| Compound | Space group | System | Theory | Remark | Result |
|---|---|---|---|---|---|
| Mo-Ni compound MoNi₂ | Cmcm | - | DFT-PBEsol | - | volume 12 Å³ per atom |
| Hf₃Se₄Te₂ | P3m1 | - | r2SCAN+D3(BJ) | - | lattice constant a 3.820 Å; lattice constant c 19.26 Å; density 7.551 g/cm³; mean distance to the nearest neighbour 2.714 Å |
| Ta-Ni compound TaNi | P4/mmm | - | RPA@r2SCAN | - | formation energy -0.1 eV per atom |
| tantalum molybdenum chromium oxide (TaMo₂CrO₆) | R3 | - | MS1 | doubtful: the run may have ended in a false, metastable or unconverged electronic or spin state | net magnetic moment 0.0 μB per atom |
| Na3H2At | I4/mmm | - | r2SCAN+rVV10 | - | hole mass (harmonic mean over directions) 0.981 m_e |
| tin silicide (Sn₃Si₇) | I4̄m2 | - | DFT (r2SCAN) | - | volume 24 Å³ per atom |
| strontium calcium copper silicide (SrCaCu₂Si₂) | P4mm | - | hybrid DFT (HSE06) | - | elastic constant C33 66.96 GPa; elastic constant C44 35.68 GPa; Poisson's ratio (Hill average) 0.226; longitudinal speed of sound in a polycrystal 4.963 km/s; transverse speed of sound in a polycrystal 2.952 km/s; elastic Debye temperature 353.9 K |
| In2SnS | R-3m | - | PET-MAD-S 1.6 (machine-learned potential) | - | shear modulus (Hill average) 9.86 GPa; Young's modulus (Hill average) 27.56 GPa; elastic constant C11 62.44 GPa; elastic constant C12 35.57 GPa; elastic constant C13 41.78 GPa; elastic constant C33 45.11 GPa |
| VGe | P213 | on the lattice of TaGe | DFT (r2SCAN) | - | mean distance to the nearest neighbour 2.551 Å; mean distance from the V site to its 13 nearest neighbours 2.923 Å |
| Al₄PAs₃ | P3m1 | - | GFN1-xTB (tight binding) | - | lowest optical phonon at the zone centre (negative if imaginary) 40.68 cm⁻¹ |
| BaCdOSe | P6₃mc | (0001) biaxial strain, ε = +1.5% | DFT (LDA) | without LO-TO splitting | highest zone-center phonon frequency 514 cm⁻¹ |
| Ba₃GeS₄O | R3m | - | hybrid DFT (HSE06) | - | volume 29 Å³ per atom |
| CoCN₂ | P6₃/mmc | (0001) biaxial strain, ε = -1% | rMS-RPBEl | - | volume 9 Å³ per atom |
| Mo5WCo2 | P-4m2 | - | PBEsol+DMFT | - | largest lasting moment of a d shell in the paramagnet 0.525 μB; largest instantaneous moment of a d shell 1.765 μB; mass enhancement of the quasiparticles 1.429 |
| Y-Hf-Zr-Zn compound Y₄HfZrZn₆ | C2/m | - | DFT (r2SCAN) | - | formation energy -0.3 eV per atom |
| SnGe₂Pb₂ | Cm | - | DFT-PBEsol | - | volume 32 Å³ per atom |